Simulation summary

amorphous SiO2 with 4.1 OH per nm², C atom (in a molecule with no bond to the surface; bonded to 2 H, O and C; C-O 1.43 Å, C-C 1.51 Å; one of 2 alike) of intact adsorbed (3-aminopropyl)triethoxysilane, coverage 0.69 per nm²; r²SCAN ΔSCF on r²SCAN+rVV10 geometries (remark: not checked against measurements; one small patch, and a learned potential made the glass; the surface is metastable, as it has a lower form); core-level C 1s binding-energy shift (relative to C bonded to 2 H, O and C in gaseous APTES) 0.64 eV; initial-state part of the C 1s shift (relative to C bonded to 2 H, O and C in gaseous APTES) 1.16 eV; final-state (screening) part of the C 1s shift (relative to C bonded to 2 H, O and C in gaseous APTES) -0.52 eV
c-Si, defect pair of a C interstitial and a substitutional Sb dopant (C_{i}–Sb_{Si}), charge -1, atom: C with 3 Si at 1.77 to 1.79 Å, part of the defect; HSE06 ΔSCF on r²SCAN geometries (remark: such values missed their lab check; one k-point can split like atoms by about 0.3 eV); core-level C 1s binding-energy shift (relative to C on Si's site at charge 0) -3.11 eV
pristine surface of amorphous InGaZnO4, C atom (in C6H15InN; bonded to 2 H, C and In) of reacted (3-dimethylaminopropyl)dimethylindium (split into C6H15InN (on O) and CH3 (on In)), coverage 0.86 per nm²; PBEsol ΔSCF on r²SCAN+rVV10 geometries (remark: not checked against measurements; one small patch, and a learned potential made the glass; other products may be lower); core-level C 1s binding-energy shift (relative to C bonded to 2 H, C and In in gaseous InMe2(dmp)) 0.74 eV
bare Mo(110), C atom (bonded to 2 F and C, and to Mo of the surface) of intact adsorbed hexafluorobutadiene, coverage 0.89 per nm²; RPBE ΔSCF on r²SCAN+rVV10 geometries (remark: not checked against measurements; at best metastable, as a reacted form is lower); core-level C 1s binding-energy shift (relative to C bonded to 2 F and C in gaseous C4F6, after adding the adsorbate-free surface's work function) -3.82 eV
bare Ru(0001) surface, C atom (in C5H4; bonded to 2 C, and to 3 Ru of the surface) of the adsorbed product of the step C5H5* → C5H4* + H* (earlier: Cp is adsorbed alone), coverage 0.99 per nm²; RPBE ΔSCF on r²SCAN+rVV10 geometries (remark: not checked against measurements; the product may have lower forms); core-level C 1s binding-energy shift (relative to C bonded to H and 2 C in gaseous CpH, 1.35 and 1.46 Å from its heavy neighbours, after adding the adsorbate-free surface's work function) -1.59 eV
bare α-Al2O3(0001), C atom (bonded to H, O and 2 C) of intact adsorbed iPrOH, coverage 0.73 per nm²; HSE06 ΔSCF on r²SCAN+rVV10 geometries (remark: not checked against measurements); core-level C 1s binding-energy shift (relative to C bonded to H, O and 2 C in gaseous iPrOH) 0.57 eV
Ir(111) surface with a 1/4 ML (2×2) oxygen overlayer in fcc hollow sites, C atom (bonded to 3 C and Ru; one of 2 alike) of intact adsorbed Ru(EtCp)2, coverage 0.98 per nm²; r²SCAN ΔSCF on r²SCAN+rVV10 geometries (remark: not checked against measurements; partly dissociated, with a bond stretched by over 18%; the hole is probably overscreened in this small cell); core-level C 1s binding-energy shift (relative to C bonded to 3 C and Ru in gaseous Ru(EtCp)2, after adding the adsorbate-free surface's work function) 0.72 eV; final-state (screening) part of the C 1s shift (relative to C bonded to 3 C and Ru in gaseous Ru(EtCp)2, after adding the adsorbate-free surface's work function) -1.41 eV
(001)-oriented monoclinic HfO2 after surface hydroxylation (7.6 × 10¹⁴ OH/cm² in bridging sites), C atom (in C5H7O2; bonded to O and 2 C; one of 2 alike) of reacted acetylacetone (enol) (split into C5H7O2 (on Hf) and H (on O)), coverage 0.95 per nm²; PBEsol ΔSCF on r²SCAN+rVV10 geometries (remark: not checked against measurements; other products may be lower); core-level C 1s binding-energy shift (relative to C bonded to O and 2 C in gaseous Hacac, 1.31, 1.38 and 1.49 Å from its heavy neighbours) -1.07 eV
bare Rh(111) surface, C atom (in C8H10O2Ru; bonded to 2 H, C and Ru; one of 2 alike) of the adsorbed product of the step Ru(dmbd)(CO)3 → Ru(dmbd)(CO)2* + CO* (dmbd = 2,3-dimethylbutadiene), coverage 1.01 per nm²; RPBE ΔSCF on r²SCAN+rVV10 geometries (remark: not checked against measurements; the product may have lower forms; a charge-transfer final state, so the main line may lie higher); core-level C 1s binding-energy shift (relative to C bonded to 2 H, C and Ru in gaseous Ru(dmbd)(CO)3, after adding the adsorbate-free surface's work function) -1.43 eV
bare W(110) surface, C atom (bonded to 3 H and C) of intact adsorbed acetic acid, coverage 0.88 per nm²; PBEsol ΔSCF on r²SCAN+rVV10 geometries (remark: not checked against measurements; at best metastable, as a reacted form is lower); core-level C 1s binding-energy shift (relative to C bonded to 3 H and C in gaseous AcOH, after adding the adsorbate-free surface's work function) -1.81 eV
AlN(0001) with 0.75 ML NH2 and 0.25 ML NH3 together capping every top Al atom, C atom (in C2H3O2, which has no bond to the surface; bonded to 3 H and C) of reacted acetic acid (split into C2H3O2 (with no bond to the surface) and H (on N)), coverage 1.00 per nm²; PBEsol ΔSCF on r²SCAN+rVV10 geometries (remark: not checked against measurements; the slab has an unscreened polarization field; other products may be lower); core-level C 1s binding-energy shift (relative to C bonded to 3 H and C in gaseous AcOH) -2.79 eV
polar-face SiO2/4H-SiC interface model 3, C atom (bonded to 1 O at 1.48 Å and 3 Si at 1.89 to 1.91 Å; 3.2 Å from the defect's centre; 0.8 Å into the 4H-SiC from the interface at the C face (000-1) of 4H-SiC) at a C dangling bond (backed by three Si) with added F (charge 0; at the interface at the C face (000-1) of 4H-SiC) in a stack; HSE06 ΔSCF (remark: atoms' shifts narrowly missed their lab check; one small model of the interface); core-level C 1s binding-energy shift (relative to the mean line inside the 4H-SiC without the defect) 1.71 eV